Simulation summary

[r2SCAN+U+rVV10] ordered W0.5Mo0.5O3 [P2_1/m]: density ρ = 6.36 g/cm3, decomposition energy (negative if stable) = 55 meV per atom
[PBE0] Lu8InAl7O24 [P-1]: density ρ = 8.43 g/cm3, decomposition energy (negative if stable) = 45 meV per atom
[r2SCAN+rVV10] TlLuO2 [R-3m]: density ρ = 10.76 g/cm3, decomposition energy (negative if stable) = 91 meV per atom, cohesive energy = 5.77 eV/atom
[r²SCAN] Ir2Sn3 [P6_3/mmc]: density ρ = 11.90 g/cm3, decomposition energy (negative if stable) = 21 meV per atom, cohesive energy = 5.03 eV/atom, N(E_F) = 0.32 per eV per atom
[r²SCAN] HoTi31C31H [C2/m]: density ρ = 5.09 g/cm3, N(E_F) = 0.174 per eV per atom
[r²SCAN] Mg2Ag3Ga [Cmmm]: density ρ = 7.00 g/cm3, decomposition energy (negative if stable) = 23 meV per atom, cohesive energy = 2.61 eV/atom, N(E_F) = 0.26 per eV per atom
[r²SCAN] CaZrSb2 [Fd-3m]: density ρ = 5.50 g/cm3, decomposition energy (negative if stable) = 6 meV per atom, cohesive energy = 4.20 eV/atom, N(E_F) = 0.14 per eV per atom
[r²SCAN] Mg8Ta3NbN12 [P1]: density ρ = 6.61 g/cm3, decomposition energy (negative if stable) = 3 meV per atom, cohesive energy = 5.53 eV/atom
[GGA-PBEsol] Al2Hf2O7 [Fd-3m]: density ρ = 7.97 g/cm3, decomposition energy (negative if stable) = 180 meV per atom
[r2SCAN+rVV10] MgHgCd2Se4 [I-42m]: density ρ = 5.70 g/cm3, decomposition energy (negative if stable) = 18 meV per atom, cohesive energy = 2.78 eV/atom
[r2SCAN+rVV10] GdBi5MnGe5Te15 [Cm]: density ρ = 6.96 g/cm3, decomposition energy (negative if stable) = 49 meV per atom, cohesive energy = 3.21 eV/atom
[r²SCAN] TaPd12 [Im-3]: density ρ = 11.89 g/cm3, decomposition energy (negative if stable) = 97 meV per atom, cohesive energy = 4.52 eV/atom, N(E_F) = 1.15 per eV per atom
[r²SCAN] ZrAl2Si [I-4m2]: density ρ = 4.39 g/cm3, decomposition energy (negative if stable) = 53 meV per atom, cohesive energy = 4.85 eV/atom, N(E_F) = 0.21 per eV per atom
[r²SCAN] YZr2N [Cmmm]: density ρ = 5.95 g/cm3, decomposition energy (negative if stable) = 84 meV per atom, cohesive energy = 6.02 eV/atom, N(E_F) = 0.84 per eV per atom
[r²SCAN] ZnBe3Te4 [I-42m]: density ρ = 5.21 g/cm3, decomposition energy (negative if stable) = 10 meV per atom, cohesive energy = 3.22 eV/atom
[r²SCAN] Sc2SnS4 [Pnma]: density ρ = 3.70 g/cm3, decomposition energy (negative if stable) = 35 meV per atom, cohesive energy = 4.98 eV/atom